Simulation summary

The recoil ejection of AlBr2 from the surface of initially clean Al(111) with 10.9 Br atoms added per nm² (E_recoil = 1.834 eV applied to AlBr2 as a whole along the outward surface normal, 2 Al-Br surface bonds, Al 2.06 Å below the topmost atom, 0.83 nm² cell, 0 K, single trajectory, desorbing fragment = kicked atoms and any ligands dragged along, minus those lost) was studied in r²SCAN molecular dynamics (remark: may be off, as the trajectory didn't conserve energy well), where its total on-site magnetic moment of the departing fragment's atoms at 1441.51 fs equals 0.00 μB and its total on-site magnetic moment of the departing fragment's atoms at 1558.38 fs equals 0.00 μB.
The recoil ejection of Hf from the surface of S-for-O substituted monoclinic HfO2(-111) at 0.8 atoms/nm², from an initially bare slab (kick along the outward normal to the Hf atom, which has 5 Hf-O and 1 Hf-S bonds to the surface and lies 1.13 Å below the highest atom, 1.31 nm² cell at 0 K, one trajectory after a recoil of 17.93 eV, the departing fragment being the kicked atoms with any ligands that hung on them, less any that have broken away) was studied in r²SCAN molecular dynamics, where its total on-site magnetic moment of the departing fragment's atoms at 129.43 fs equals 0.00 μB, its total on-site magnetic moment of the departing fragment's atoms at 170.8 fs equals 0.00 μB, its total on-site magnetic moment of the departing fragment's atoms at 231.33 fs equals 0.00 μB and its total on-site magnetic moment of the departing fragment's atoms at 284.56 fs equals 0.00 μB.
Within r²SCAN molecular dynamics, the recoil ejection of MoCl from the surface of monolayer of MoS2 with S replaced by Cl at 8.6 per nm² (E_kick = 12.84 eV away from the surface along its normal, on MoCl as a whole incl. bridging ligands, single run, 3 Mo-S, 2 Mo-Cl and 2 Cl-Mo anchoring bonds, Mo 1.97 Å below the topmost atom, 1.40 nm² cell, 0 K, fragment tracked as kicked atoms with attached ligands, dissociated ones removed) is found to have a total on-site magnetic moment of the departing fragment's atoms at 13.7 fs of 0.00 μB, a total on-site magnetic moment of the departing fragment's atoms at 27.91 fs of 1.69 μB, a total on-site magnetic moment of the departing fragment's atoms at 47.71 fs of 2.55 μB, a total on-site magnetic moment of the departing fragment's atoms at 68.32 fs of 2.64 μB, a total on-site magnetic moment of the departing fragment's atoms at 92.84 fs of 2.45 μB and a total on-site magnetic moment of the departing fragment's atoms at 117.77 fs of 2.53 μB.